Simulation summary

PtGe2Te2Se2 (C2/m, no. 12), electrons
functional: HSE06 + SOC
Seebeck coefficient at 600 K (doping 1e+18 per cm³): -319 μV/K
Seebeck coefficient at 600 K (doping 1e+19 per cm³): -292 μV/K
Seebeck coefficient at 600 K (doping 1e+20 per cm³): -177 μV/K
Seebeck coefficient at 600 K (doping 1e+21 per cm³): -83 μV/K

Ba4Bi3SbO12 (C2/m, no. 12), holes
functional: HSE06 + SOC
Seebeck coefficient at 600 K (doping 1e+18 per cm³): 682 μV/K
Seebeck coefficient at 600 K (doping 1e+19 per cm³): 483 μV/K
Seebeck coefficient at 600 K (doping 1e+20 per cm³): 287 μV/K
Seebeck coefficient at 600 K (doping 1e+21 per cm³): 99 μV/K

defect spinel Zn2Ti3O8, holes
functional: HSE06 + SOC
Seebeck coefficient at 600 K (doping 1e+18 per cm³): 786 μV/K
Seebeck coefficient at 600 K (doping 1e+19 per cm³): 588 μV/K
Seebeck coefficient at 600 K (doping 1e+20 per cm³): 389 μV/K
Seebeck coefficient at 600 K (doping 1e+21 per cm³): 194 μV/K

Sr3TeSe2 (Immm), holes
functional: HSE06 + SOC
Seebeck coefficient at 600 K (doping 1e+18 per cm³): 537 μV/K
Seebeck coefficient at 600 K (doping 1e+19 per cm³): 343 μV/K
Seebeck coefficient at 600 K (doping 1e+20 per cm³): 176 μV/K
Seebeck coefficient at 600 K (doping 1e+21 per cm³): 68 μV/K

CuIn3P2S2 (P-4m2, no. 115), holes
functional: r2SCAN + SOC
remark: The undoped crystal's own electrons and holes change the coefficient by 10 μV/K or more up to 10¹⁸ per cm³ at 300 K, up to 10¹⁹ at 600 K and up to 10²⁰ at 900 K, and the second set's often at heavier doping and lower temperature too. Those values, of which some even have their sign reversed, hang on the gap, and on giving electrons and holes the same relaxation time. r2SCAN usually makes a gap too narrow. HSE06 gives these bands a gap of 1.02 eV
Seebeck coefficient at 600 K (doping 1e+18 per cm³): -178 μV/K
Seebeck coefficient at 600 K (doping 1e+19 per cm³): 246 μV/K
Seebeck coefficient at 600 K (doping 1e+20 per cm³): 316 μV/K
Seebeck coefficient at 600 K (doping 1e+21 per cm³): 144 μV/K

ordered SiTe1.5S0.5 (Cm, no. 8), holes
functional: HSE06 + SOC
Seebeck coefficient at 600 K (doping 1e+18 per cm³): 705 μV/K
Seebeck coefficient at 600 K (doping 1e+19 per cm³): 507 μV/K
Seebeck coefficient at 600 K (doping 1e+20 per cm³): 310 μV/K
Seebeck coefficient at 600 K (doping 1e+21 per cm³): 124 μV/K

W2NiB2 (Immm, no. 71), electrons
functional: r2SCAN + SOC
remark: The undoped crystal's own electrons and holes change the coefficient by 10 μV/K or more up to 10²¹ per cm³ at 300 K, up to 10²¹ at 600 K and up to 10²¹ at 900 K, and the second set's often at heavier doping and lower temperature too. Those values, of which some even have their sign reversed, hang on the overlap, and on giving electrons and holes the same relaxation time. r2SCAN can close a real gap. HSE06 gives these bands no gap
Seebeck coefficient at 600 K (doping 1e+18 per cm³): 14 μV/K
Seebeck coefficient at 600 K (doping 1e+19 per cm³): 14 μV/K
Seebeck coefficient at 600 K (doping 1e+20 per cm³): 12 μV/K
Seebeck coefficient at 600 K (doping 1e+21 per cm³): -3 μV/K

LaP3O9 (C222_1, no. 20), holes
functional: r2SCAN + SOC
Seebeck coefficient at 600 K (doping 1e+18 per cm³): 774 μV/K
Seebeck coefficient at 600 K (doping 1e+19 per cm³): 576 μV/K
Seebeck coefficient at 600 K (doping 1e+20 per cm³): 377 μV/K
Seebeck coefficient at 600 K (doping 1e+21 per cm³): 175 μV/K